DFT results

At the DFT (PBEsol) level, As substituting for S in Cu2B2SSe3 (C2) (1 in 4) (remark: doubtful: the moment doesn't fit the electron count, so bands are partly filled on this k-mesh) shows a total spin moment ms of the cell of 0.661 Bohr magnetons and a largest local magnetic moment (spin contribution) of 0.085 Bohr magnetons.
According to PET-OMat-S (machine-learned potential), Ta3TiC3Si (Cm) has a compression modulus of 171 GPa.